Calculated properties

| Compound | Symmetry | Case | Theory | Remark | Result |
|---|---|---|---|---|---|
| indium nitride (InN) | P6_3mc, hexagonal | wurtzite structure, in shear on (0001) along [2-1-10], other stresses relaxed | DFT (r2SCAN) | - | strain energy at 1.4% shear strain 0.5 meV/atom; strain energy at 3.5% shear strain 3.0 meV/atom; strain energy at 7% shear strain 12.0 meV/atom; strain energy at 10.5% shear strain 26.6 meV/atom; strain energy at 14% shear strain 46.5 meV/atom; strain energy at 17.5% shear strain 71.0 meV/atom |
| F segregant at the Ti-terminated Cu(111)/TiN(111) coincidence interface | - | most stable site, one solute atom per 0.66 nm², matched at 4:3 surface cells, rotated by 30°, TiN strained by -2.4% and -2.4% | DFT (r2SCAN) | an idealized interface, with no sites tried inside the TiN | d_min(F-Ti) at the F solute 2.01 Å; d_min(F-Cu) at the F solute 2.23 Å; d_min(F-N) at the F solute 2.49 Å; F solute charge from Bader analysis -0.82 e; Hirshfeld magnetic moment of the F solute 0.00 μ_B; V_Vor(F solute) 12.3 Å3 |
| beryllium diffusion in bulk face-centered cubic rhodium | - | - | RPBE | the same calculation in r2SCAN missed its lab check | relative energy of substitutional Be, referenced to the most stable Be state there 0.00 eV; ΔE(Be_Rh–V_Rh) vs. the lowest-energy Be configuration there 1.68 eV; energy of the Be interstitial/interstitialcy relative to the lowest-energy Be configuration there 1.21 eV |
| diamond cubic Si | - | substitutional S dopant, charge +1, spin 1/2, about Td symmetry, nucleus: Si with 4 Si at 2.34 to 2.37 Å, 2.34 Å from the atom with the most spin, mean of 12 alike | hybrid DFT (HSE06) | the isotropic part lacks core polarization | smallest-magnitude principal value of the ²⁹Si hyperfine tensor 5.32 MHz; intermediate-magnitude principal value of the ²⁹Si hyperfine tensor 5.37 MHz; silicon-29 hyperfine interaction along the principal axis of strongest coupling 5.83 MHz |
| indium gallium zinc oxide (InGaZnO4) | P2/m, monoclinic | Ir substitutional on Ga, Ga and Zn ordered in rows, charge 0, spin 1, about Cs symmetry, nucleus: In with 6 O at 2.16 to 2.25 Å, 3.72 Å from the atom with the most spin | DD-PBE0 on HSE06 geometries | - | ¹¹⁵In nuclear quadrupole coupling constant 207 MHz; net spin within the atom's Voronoi cell 0.000 electrons |
| fluorinated β-Ga2O3(010) with 2.9 terminal F/nm² and 8.7 bridging F/nm² | - | Cl atom (bonded to 2 Ga of the surface) of reacted SiMe3Cl (split into C3H9Si (on F) and Cl (on Ga)), coverage 0.73 per nm² | r2SCAN ΔSCF on r2SCAN+rVV10 geometries | its lab check passed, but had no case like this; the surface is metastable, as it has a lower form; other products may be lower | Cl 2p3/2 binding energy (referenced to the vacuum level of the adsorbate-free surface, calibrated to one measured line) 206.63 eV |
| elementary reaction Al(C2H5)3(ads) + ZrF4(ads) → Al(C2H5)3F(ads) + ZrF3(ads) on the Al-terminated (110) surface of ZrAl3 (D0_23) | - | - | harmonic transition-state theory on RPBE//rev-vdW-DF2 | the barrier may be too low, as DFT didn't follow the whole path | 200 °C forward rate constant per site at unit coverages, log10(k/s⁻¹) 3.7; 300 °C forward rate constant per site at unit coverages, log10(k/s⁻¹) 5.6; 400 °C forward rate constant per site at unit coverages, log10(k/s⁻¹) 7.0; log10 kb (s⁻¹ per site, unit coverages) at 300 °C 5.5 |
| Nb at the Σ13 (31-40)[0001] symmetric tilt grain boundary in hcp Ru | - | one solute atom per 0.83 nm² | DFT (r2SCAN) | not checked against measurements; the host has moments that may be an artifact | surface segregation energy from a substitutional site in bulk Ru, solute left at its as-cleaved site (negative if bound) -0.58 eV |
| Al3Sc intermetallic | Pm-3m, cubic | unsupported 1.3-nm-thick nanosheet with (110) faces, made, 9 atomic layers, both faces Al-terminated, with 4.2 N atoms/nm² adsorbed in an ordered layer on the top face | DFT (r2SCAN) | - | N height above the topmost atom of the film 0.26 Å; d_min(N_ads–Al) 1.76 Å; d_min(N_ads–Sc) 2.19 Å |
| β-Si3N4(0001) with 6.0 NH2 and 6.0 NH per nm² | - | etch step (*N)2SnF2 + HF(g) + H2O(g) → (*N)SnF3···*NH + H2O(g) (HF adding across the Sn-N back bond, with H2O as the proton's relay; once the site has reacted with 1 HF; Sn in place of the reacting Si atom; the site also has a dative bond to *NH2), 1.50 nm² cell | transition-state theory on r2SCAN+rVV10 | this method missed its lab check on barriers; a proton is already shared or passed in the adsorbed state | log10 of the rate constant in s⁻¹ for reaction from the adsorbed state at 25 °C 2.4; log10 of the rate constant in s⁻¹ for reaction from the adsorbed state at 250 °C 6.2; log10 of the rate constant in s⁻¹ for reaction from the adsorbed state at 600 °C 8.2 |
| substitutional Ag replacing one Ti atom at a depth of 4.2 Å beneath the TiN(100) surface | - | - | rev-vdW-DF2 | this method missed its lab check on pure metals | reaction energy ΔE for host + Ag(s) → Ag-substituted host + Ti(s) 6.91 eV |
| initially bare tetragonal SrTiO3(001), SrO-ended, after replacing 2.5 O per nm² by 2 F each | - | 1.21 nm² cell | r2SCAN+rVV10 | - | vacuum-level shift ΔE_vac from the unmodified surface, with the slab-interior potential as reference 1.90 eV |
| Ti2CN | I4_1/amd, tetragonal | Sn substitutional on N, an ordered alloy | RPBE on r2SCAN geometries | not checked against measurements | heat of solution of tin (references: bulk Sn, N2) 9.25 eV |
| bare Cu(100) | - | surface Cu atom (bonded to H and 8 Cu, and to Si of the adsorbate; 0.1 Å above the adsorbate-free surface's top heavy atom; one of 3 alike) beside reacted trisilylamine (split into H8NSi3 (on Cu) and H (on Cu)), coverage 0.99 per nm² | r2SCAN ΔSCF on r2SCAN+rVV10 geometries | its lab check passed, but had no case like this; other products may be lower | EB(Cu 2p3/2) (EF = 0, calibrated to one experimental line) 933.01 eV; Cu 2p3/2 BE shift from the substrate signal 0.20 eV; initial-state part of BE(Cu 2p3/2) − BE(substrate Cu 2p3/2) 0.10 eV; Cu 2p3/2 final-state shift vs. the substrate line 0.10 eV |
| amorphous In-Ga oxide (In:Ga = 1:2) | - | Ga atom (bonded to 4 O; to 5 O without the defect; 2.53 Å from the defect) at an O vacancy holding two H (charge +2; as one H on metal and a hydroxyl; the missing O was bonded to 1 In and 2 Ga; nearest metals Ga at 1.9 Å, In at 2.2 Å, Ga at 2.5 Å, Ga at 2.8 Å and Ga at 3.6 Å) | DFT (r2SCAN) | not checked against measurements; a learned potential made the glass; without the cell's charged background, about 0.2 eV higher per unit of positive charge; with the core hole its sign may differ | initial-state chemical shift of the Ga 1s binding energy from its mean in the defect-free film 0.37 eV; Ga 1s binding energy shift without final-state effects, relative to the same atom in the absence of the defect 0.51 eV |
| As2Se3 | C2/m, monoclinic | Pb substitutional on As, on the 4i site with 3 Se neighbours at a mean 2.47 Å | DD-RSH-CAM + a hydrogenic model with r2SCAN's band mass | spin-orbit coupling matters here, and is left out; this method missed its lab check | (1-/0) level relative to the valence band maximum 0.00 eV; (1-/0) level's depth below the conduction band minimum 0.94 eV |
| a-Ga-Zn-O (cation ratio Ga:Zn = 1:2) | - | Ga atom (with a share of the trapped electrons; neighbours O at 1.88, 2.06, 2.07 and 2.12 Å; nearest metal Zn at 2.47 Å; 1.58 Å from the defect) at an O vacancy (charge 0; the missing O was bonded to 1 Ga and 2 Zn; nearest metals Zn at 1.3 Å, Ga at 1.6 Å, Zn at 2.2 Å, Zn at 3.4 Å and Ga at 3.4 Å) | r2SCAN ΔSCF | not checked against measurements; a learned potential made the glass | EB(Ga 2p) − ⟨EB(Ga 2p, defect-free film)⟩ -0.23 eV |
| acid ionization [TiO(C2H3O2)2(H2O)2](aq) ⇌ H⁺(aq) + [Ti(C2H3O2)2(OH)3]⁻(aq) | - | ligand, in any protonation state: acetate | DLPNO-CCSD(T)/CBS//B3LYP-D4 plus ωB97M-V/SMD solvation with no outer waters and a literature proton hydration energy | the same calculation in ωB97M-V/SMD missed its lab check; the method's mean absolute error on like measurements is 4.4 log units | acid ionization constant (pK_a) at 25 °C 12.8 |
| OH-terminated α-cristobalite SiO2(101) with 4.9 single Si-OH groups per nm² | - | band of the N-C stretch of CH2 bonded to C and N (mixed with the N-C stretch of CH3 bonded to N; the higher in wavenumber of 2 such; one mode per cell) at the reacting site after the step O-H* + Hf(NEtMe)4 → O-Hf(NEtMe)3* + HNEtMe, 1.6 nm² cell | rev-vdW-DF2 | the product may have lower forms | d_avg of the bonds involved in the stretching mode 1.465 Å |
| monoclinic HfO2 | P21/c | interstitial W, net spin 1 μB at charge -1 and 0 μB at charge -2 | HISS | this method missed its lab check | (2-/1-) level relative to the valence band maximum 5.89 eV; (2-/1-) level's depth below the conduction band minimum 0.69 eV |
| adsorbed Ta(CH3OH)(CH3O)3(NH2) species on the N-terminated (10-11) facet of ε-phase TaN | - | - | RPBE//rev-vdW-DF2 | the same calculation in rev-vdW-DF2 missed its lab check | energy of formation from Ta(s), CH4(g), H2O(g), NH3(g) and H2(g) 0.57 eV |
| amorphous In-Ga oxide (In:Ga = 1:5) | - | O atom (bonded to 2 In and 1 Ga; 2.78 Å from the defect) at an O vacancy holding one H (charge +1; as H on metal; the missing O was bonded to 1 In and 2 Ga; nearest metals Ga at 1.9 Å, Ga at 2.1 Å, In at 2.2 Å, Ga at 3.6 Å and Ga at 3.6 Å) | DFT (r2SCAN) | not checked against measurements; a learned potential made the glass; without the cell's charged background, about 0.2 eV higher per unit of positive charge; with the core hole its sign may differ | initial-state chemical shift of the O 1s binding energy from its mean in the defect-free film -0.51 eV; O 1s binding energy shift without final-state effects, relative to the same atom in the absence of the defect 0.39 eV |
| anatase TiO2 with 1 Lu for Ti and 1 F for O in 16 formula units | - | lowest arrangement found, stress-free, space group Pm, the ideal anatase cell's axes a ≤ b | DFT-PBEsol | the same calculation in r2SCAN+rVV10 missed its lab check; functionals disagree on whether it's polar; the cell is polar, so this may be a frozen ferroelectric's response | soft phonon frequency for polarization along a 236 cm-1; soft phonon frequency for polarization along b 90 cm-1; soft-mode frequency ωs in the c direction 303 cm-1; relative contribution of the soft mode to the lattice dielectric constant along a 0.60; relative contribution of the soft mode to the lattice dielectric constant along b 0.18; relative weight of the soft mode in the phonon part of the permittivity (E ∥ c) 0.34 |
| 4H-SiC | P63mc | F on C's site next to Sc on Si's site, in its lowest form at each charge | DFT (r2SCAN) | not checked against measurements | V_rel (q = +2, EF = VBM) 11.1 Å3; relaxation volume in charge state +2 with the Fermi level at the conduction band minimum 11.9 Å3; ∂E^f/∂ε_biax, (001) plane, tensile ε > 0, q = +2, EF = VBM -390 meV/%; lowest slope of formation energy vs. tensile strain among defect orientations, uniaxial stress along [100], charge +2, Fermi level at the valence band maximum -164 meV/%; maximum strain derivative of the defect formation energy over orientations, uniaxial tension along [100], charge state +2, Fermi level at the VBM -152 meV/% |